Calculated properties

We ran HSE06 on r²SCAN geometries on an O atom (bonded to 3 In and 1 Ga; 3.85 Å from the defect) at interstitial H (charge -1; as H on metal; nearest metals In at 1.7 Å, In at 2.1 Å, In at 3.1 Å, Ga at 3.2 Å and Ga at 3.4 Å) in a-InGaZnO (In:Ga:Zn = 4:1:1) (remark: such values missed their lab check; a learned potential made the glass; usually not the lowest form at this charge) and found that its quadrupole coupling C_Q of ¹⁷O is 2.67 MHz. We ran r²SCAN+rVV10//rev-vdW-DF2 on MoF6* + Si* → MoF5* + SiF* on Si-terminated tetragonal MoSi2(112) (remark: this method puts whole depositions too far uphill; the surface itself rearranges) and found that its reaction energy (each species adsorbed separately) is -0.84 eV. When aqueous [AsCl2(OH)2]⁻ (seesaw, singlet) is calculated with ωB97M-V/SMD//B3LYP-D4 with no outer waters, the lowest Wiberg bond order from As to Cl is 0.30, the highest Wiberg bond order from As to Cl is 0.65 and the Wiberg bond order from As to hydroxide is 0.79. When the reaction O-H* + TiBr4 → O-TiBr3* + HBr on amorphous SiO2 film surface with an areal OH density of 4.1/nm² (A = 1.45 nm², P = 10 Pa) is calculated with transition-state theory on HSE06-D3(BJ)//r²SCAN+rVV10 (remark: not checked against measurements; one patch of a glass that a learned potential made; the slab has a lower form), the Arrhenius activation energy of desorption of the gaseous product (250 °C) is 0.27 eV and the log10 of the rate constant of desorption of the gaseous product in s⁻¹ (250 °C) is 12.5. We ran r²SCAN + T-matrix and Boltzmann transport on a Nb-for-In substitution (Nb_In) in cubic diindium trioxide (In position of site symmetry C2, defect charge +2, defect density 1E20/cm³, electron-phonon scattering not included) (remark: this method missed its lab check on dopants that give free carriers; the defect's scattering is probably a little low) and found that its lattice thermal conductivity at 300 K (free paths limited by boundaries to 20 nm) is 3.51 W/(m K), its lattice thermal conductivity at 300 K (free paths limited by boundaries to 100 nm) is 5.82 W/(m K) and its lattice thermal conductivity at 300 K (free paths limited by boundaries to 1000 nm) is 9.84 W/(m K). We ran CCSD(T)//ωB97X-D3(BJ) on the gas-phase dissociation SiHFI2 → SiHFI + I (remark: not checked against measurements) and found that its bond dissociation energy at 0 K is 3.12 eV. When a shorted capacitor of wurtzite GaN (0001) between Ru(0001) electrodes (8 cation planes thick, hcp Ru strained to fit the film, abrupt single-domain model) is calculated with self-consistent HSE06 on r²SCAN+rVV10 geometries (remark: not checked against measurements; a hybrid is unreliable in the metal), the out-of-plane electric field in the film (negative if it opposes the polarization) is 2.9 MV/cm. We ran B2GP-PLYP-D3(BJ)//ωB97X-D3(BJ) on the gas-phase dissociative electron attachment e⁻ + SH(OiPr) → SH⁻ + OiPr (remark: not checked against measurements) and found that its thermochemical threshold energy at 0 K is 0.37 eV. We ran scalar-relativistic PBE0 on an isolated pair of neutral La and Lu atoms (lowest electronic state found, relative to the separate atoms) (remark: not checked against measurements) and found that its interaction energy (0.4 Å apart) is 8487.0 eV, its interaction energy (0.45 Å apart) is 5836.5 eV, its interaction energy (0.5 Å apart) is 4149.3 eV, its interaction energy (0.6 Å apart) is 2248.5 eV, its interaction energy (0.7 Å apart) is 1273.8 eV and its interaction energy (0.8 Å apart) is 752.2 eV. We ran r²SCAN molecular dynamics on one impact of a neutral 35 eV Ar atom on fluorinated monoclinic HfO2(-111) at a coverage of 18.3 F nm⁻² (incident along the normal, on a line that passes 1.14 Å from F 1.0 Å above the top and 1.30 Å from Hf 0.5 Å below the top, slab at 0 K) (remark: one trajectory, not a mean) and found that its greatest depth of the Ar (below the host's highest atom, negative above it) is 0.02 Å, its closest approach of the projectile to any F atom is 1.66 Å, its closest approach of the projectile to any Hf atom is 1.92 Å, its closest approach of the projectile to any O atom is 1.92 Å, its greatest recoil energy of any of the slab's O atoms is 1.79 eV and its greatest recoil energy of any of the slab's Hf atoms is 1.85 eV. When a Ga atom (bonded to 4 O; 3.09 Å from the defect) at an O vacancy holding two H (charge 0; as two H on metals; the missing O was bonded to 3 In and 1 Ga; nearest metals Ga at 1.9 Å, In at 2.3 Å, In at 2.4 Å, In at 2.8 Å and In at 3.6 Å) in a-InGaZnO4 (low density, 5.53 g/cc) is calculated with LAK on r²SCAN geometries (remark: such values missed their lab check; a learned potential made the glass; includes a lasting rearrangement of the glass), the quadrupole coupling C_Q of ⁷¹Ga is 25.0 MHz. We ran RPBE on rescaled r²SCAN geometries on an unsupported Ø 0.65 nm nanowire with [001] axial orientation, made of copper dialuminide in I4/mcm (modeled as a periodic Al7Cu4 cell of 11 atoms) (remark: not checked against measurements; partly reconstructed from the ideal cut) and found that its excess energy over the bulk crystal (0 K, surplus atoms referred to Cu metal) is 0.664 eV/atom and its excess energy per nominal surface area (0 K, surplus atoms referred to Cu metal) is 1.15 J/m². We ran B2GP-PLYP-D3(BJ)//ωB97X-D3(BJ) on the gas-phase dissociation MgCl(NEt2) → Mg(NEt2) + Cl (remark: not checked against measurements) and found that its bond dissociation energy at 0 K is 4.87 eV. When the reaction N-H* + Hf(MeCp)2Me2 → N-Hf(MeCp)2Me* + CH4 (Hf(MeCp)2Me2 = dimethylbis(methylcyclopentadienyl)hafnium) at a full inhibitor layer of acetylacetone (enol) (bound by Hacac + NH2* → C5H7O2* + NH3; 3.4 per nm²), less one molecule per cell, on NH2/NH-terminated amorphous Si3N4 (4.3 NH2/nm², 4.3 NH/nm²) (1.16 nm² supercell) is calculated with HSE06-D3(BJ)//r²SCAN+rVV10 (remark: not checked against measurements; its edge-sharing tetrahedra may be unusually reactive; one patch of a glass that a learned potential made; the slab has a lower form), the transition-state energy (relative to the separated reactants) is 1.77 eV, the activation barrier (from the adsorbed state) is 2.71 eV, the shift of the transition-state energy by the inhibitor (inhibited less uninhibited surface, each at its best site) is 1.80 eV and the reaction energy (from the separated reactants to the separated products) is -0.19 eV. When the gas-phase bond fission of ReO(NH2) yielding Re(NH2) + O is calculated with ωB97M-V//ωB97X-D3(BJ) (remark: not checked against measurements), the bond dissociation energy at 0 K is 6.61 eV. We ran HSE06 on r²SCAN geometries on an O atom (bonded to 2 In, 1 Ga and 1 Zn; 3.23 Å from the defect) at interstitial H (charge +1; as a hydroxyl; nearest metals In at 2.5 Å, Zn at 2.7 Å, In at 2.8 Å, Ga at 2.9 Å and In at 3.1 Å) in a-InGaZnO (In:Ga:Zn = 2:1:2) (remark: such values missed their lab check; a learned potential made the glass) and found that its quadrupole coupling C_Q of ¹⁷O is -2.33 MHz. When the gas-phase dissociative ionization e⁻ + SiH(NMe2) → Si(NMe2) + H⁺ + 2 e⁻ is calculated with PBE0-D3(BJ)//ωB97X-D3(BJ) (remark: not checked against measurements), the thermochemical threshold energy at 0 K is 16.69 eV. When the cadmium–xenon neutral-atom pair in isolation (most stable electronic state found) is calculated with scalar-relativistic r²SCAN, the highest occupied orbital energy (3.75 Å apart) is -5.68 eV. When the gas-phase reaction Hf(MeCp)2(CH3)2 + SiH3OH → Hf(OSiH3)(MeCp)(CH3)2 + MeCpH (second reactant: a molecular model of a lone silanol, in its smallest model; surface modeled: silica; MeCpH: 1-methylcyclopentadiene) is calculated with ωB97X-D3(BJ), the reaction entropy at 298 K and 1 bar is 59.0 J/(mol K) and the zero-point contribution to the reaction enthalpy is -7.3 kJ/mol. When initially bare Si0.5Ge0.5(100), with buckled dimers (p(2×2)), after adsorbing 4.9 HF per nm² (1.23 nm² surface cell) is calculated with r²SCAN+rVV10 (remark: a rebuilt layer, which a real surface needn't reach; one random arrangement of the alloy), the mean Bader charge before the modification (surface Si bonded to 1 H of the added atoms) is 0.06 e, the mean Bader charge after the modification (surface Si bonded to 1 H of the added atoms) is 0.81 e, the mean length of the intact back bonds to Ge, Si before the modification (surface Si bonded to 1 H of the added atoms) is 2.370 Å and the mean length of the intact back bonds to Ge, Si after the modification (surface Si bonded to 1 H of the added atoms) is 2.380 Å. We ran r²SCAN+rVV10 on the reaction Si-CH3 + H2O → Si-OH + CH4 of one molecule with one Si-CH3 bond in organosilicate glass (SiCOH) with one methyl group to three Si (modelled as Si30C10O55H30) (at one 1.83 Å bond picked for a low product, with the attacked Si bonded to 3 O and 1 C, and the leaving C to 3 H and 1 Si at angles of 109°, 112° and 113° to the bond, with the molecule beside it, before it reacts) (remark: the glass is a bond-switching model) and found that its Bader charge of the attacked Si is 3.14 e, its Bader charge of the leaving C is -0.71 e, its Bader charge of the molecule's O is -1.26 e and its Bader charge of the transferred H is 0.63 e. When amorphous GeS2 is calculated with HSE06 on r²SCAN+rVV10 cells (remark: a learned potential made the glass), the calculated gap with tail states is 2.33 eV. We ran r²SCAN with spin–orbit coupling + Boltzmann transport with a constant mean free path on Al2NiY in Cmcm (after r2SCAN structural relaxation, unit cell with a < c < b) (remark: the same calculation in r2SCAN missed its lab check; so anisotropic that a polycrystal's value can lie far from the mean) and found that its apparent carrier density from the size of the mean Hall coefficient at 295 K is 2.66 ×10²² cm⁻³ and its Hall mobility at 295 K per nm of mean free path is 1.33 cm²/(V s). We ran r²SCAN+rVV10 on wurtzite GaN with P on 4.17% of the anion sites (stress-free, Ga48P2N46 cell) and found that its volume per cation site is 23.20 Å³, its c/a ratio is 1.629 and its mean internal parameter u is 0.3767. We ran RPBE//rev-vdW-DF2 on the decomposition of chemisorbed or physisorbed Ti(NH)Cl2 to surface-bound Ti(NH)Cl and Cl on N/Ti-terminated TiN(100) (remark: this method puts whole depositions too far uphill) and found that its reaction energy (each species adsorbed separately) is 0.84 eV. When the coherent (111) twin boundary in gallium monophosphide in F-43m (rotation twin, p = 2×10²⁰ cm⁻³) is calculated with HSE06 on r²SCAN geometries (remark: not checked against measurements; the cell has little or no gap), the fault energy is 16.8 mJ/m². When a defect pair of a N-for-O substitution and the H interstitial (N_O–H_i) in wurtzite zinc monoxide (charge +1, spin 1/2, about Cs symmetry, nucleus: H with 1 N at 1.03 Å, part of the defect, 1.03 Å from the atom with the most spin) is calculated with hybrid DFT (HSE06), the isotropic ¹H hyperfine coupling a is -47.1 MHz, the axial ¹H hyperfine coupling b (A∥ = a + 2b) is 24.6 MHz, the net spin on the atom (in its Voronoi cell) is 0.051 electrons, the net s spin on the atom (in its PAW sphere) is -0.011 electrons and the net p spin on the atom (in its PAW sphere) is 0.008 electrons. When Hf migration by the vacancy mechanism in HfB2 in P6/mmm (self-diffusion) is calculated with DFT (r2SCAN) (remark: not checked against measurements; activation energies built on it missed their lab check), the migration barrier (within the (001) plane) is 6.67 eV and the upper bound on the migration barrier (in all three dimensions) is 8.99 eV. When the etch step (*Si)SiH2(OH) + HCl(g) → *SiH + SiH2Cl(OH)(g) (HCl breaking the last Si-Si back bond) on H-terminated Si(111) (one H per surface Si atom) (1.15 nm² surface cell) is calculated with rev-vdW-DF2//r²SCAN+rVV10 (remark: not checked against measurements), the adsorption energy before reaction (negative if bound) is -0.32 eV, the reaction energy (from the separated reactants to the separated products) is -0.69 eV, the reaction energy (from the separated reactants to the adsorbed products, before desorption) is -0.94 eV and the desorption energy of the gaseous product is 0.25 eV. We ran ωB97M-V//ωB97X-D3(BJ) on the gas-phase dissociation AuMe(CNMe)⁺ → AuMe + CNMe⁺ (CNMe: methyl isocyanide) (remark: not checked against measurements) and found that its dissociation energy at 0 K is 5.06 eV. When W(CO)6/W(110), clean surface (undissociated, 0.88 molecules/nm²) is calculated with r²SCAN+rVV10 (remark: partly dissociated, with a bond stretched by over 18%; at best metastable, as a reacted form is lower in r2SCAN+rVV10), the deformation energy of the surface is 0.82 eV, the deformation energy of the adsorbate is 7.41 eV, the interaction energy of the deformed adsorbate and surface is -13.76 eV and the nonlocal dispersion term of the adsorption energy is -1.12 eV. We ran hybrid DFT (HSE06) on IrLu3 in Pnma (r2SCAN-relaxed structure, c < a < b) and found that its mean Fermi velocity is 3.45 ×10⁵ m/s.